When Cl on C's site next to interstitial H in 4H-SiC in P63mc (4H polytype, charge 0, on the C site with 4 Si at 1.88 to 1.90 Å, atom: Cl with 4 Si at 2.21 to 2.61 Å, part of the defect) is calculated with r²SCAN ΔSCF (remark: such values missed their lab check, which had only other elements), the Cl 2p core-level binding energy shift relative to substitutional Cl on the C site in charge state +3 is -1.89 eV, the initial-state component of the Cl 2p XPS chemical shift, referenced to chlorine substituting for carbon in the +3 charge state is -1.95 eV and the final-state contribution to the Cl 2p core-level shift relative to Cl on the C site in charge state +3 is 0.06 eV.
When Cl on O's site next to Cl on O's site in α-Al2O3 in R-3c (charge +2, atom: Cl with 3 Al at 2.11 to 2.29 Å, 1 Cl at 2.65 Å and 4 O at 2.67 to 2.72 Å, part of the defect) is calculated with HSE06 ΔSCF on r²SCAN geometries (remark: such values missed their lab check, which had only other elements), the Cl 2p core-level binding energy shift relative to substitutional Cl on the O site in charge state +1 is -0.67 eV.